{"formula": "fourth transition state (TS4) of H3PO4 attack on the Ge-O bond of the GeO2 model cluster Ge(OH)3-OGe(OH)3 in water", "case": "1 further explicit water, etchant at 1 mol/L, associative path; at this point: Ge-O breaks", "xc": "B3LYP-D4/C-PCM", "Ge(central)–O(leaving) bond length [Å]": 2.548, "imaginary frequency magnitude [cm⁻¹]": 35}
{"formula": "first transition state in the aqueous cleavage of the Ge-O bond of Ge(GeH3)2(OH)-OGeH3 (a cluster model of germanium's native oxide) by H2O2 (keeping its O-O bond)", "case": "3 further explicit waters, etchant at 1 mol/L, associative path; at this point: Ge-O forms and 2 H transfers", "xc": "B3LYP-D4/C-PCM", "Ge(central)–O(leaving) bond length [Å]": 1.875, "imaginary frequency magnitude [cm⁻¹]": 774, "length of the forming Ge–O bond [Å]": 2.178, "angle of the bond being formed to the leaving-group bond [deg]": 80}